DFT results

compound; space group; system; method; surface energy γ [J m⁻²]
monoclinic NaGaGe2O6; C2/c, No. 15; (100) surface plane; DFT-r2SCAN; 0.81